K3FeIn2O6 (space group C2/m) | r²SCAN+U | cell volume per atom 13.8 Å³/atom